## Pt2NiRu3 (R3m)
PET-OMat-S (machine-learned potential) results
energy of formation: 0.56 eV/atom

## VSn4Te10 (P-3m1)
HSEsol results
net moment: 0.16 μB/atom

## InGaP2 (P3m1), biaxial ε∥ = +3%, (0001) plane
r²SCANh results
theoretical smallest direct gap: 1.050 eV
measured: unstrained Ga0.5In0.5P (alloy, F-43m): band gap = 1.9 eV (298 K, direct, random alloy (disordered Ga/In))

## CaCu3O4 (Cmmm)
r²SCAN+D3(BJ) results
remark: doubtful: it includes the strain energy of another functional's geometry
energy of formation: -1.33 eV/atom

## SrCaZnP2 (Cmc21)
r²SCAN results
hole mass (harmonic mean over directions): 0.379 m_e

## Zr4Pt4SnGeSi2 (Pm), uniaxial strain ε = -2.4% along [001]
HSE results
longest distance from Ge to its first shell of neighbours: 2.673 Å
mean transverse strain: 0.736 %

## Tl2MnSiS4 (I-42m), on the lattice of Tl2MnSiSe4
WC results
largest spin moment on one atom: 4.186 μB

## HfSnMgN (Cmcm)
GGA-PBEsol results
remark: doubtful: it includes the strain energy of another functional's geometry
energy of formation: -0.25 eV/atom